Computed values

| Compound | Symmetry | System | Method | Directional harmonic mean hole mass ⟨1/mh*⟩⁻¹ [m0] | observed |
|---|---|---|---|---|---|
| CdTe (cadmium telluride) | #136 | under +3.38% shear between [001] and [110] | MVS | 0.460 | unstrained CdTe (zincblende, F-43m): hole mass 0.66 m_e |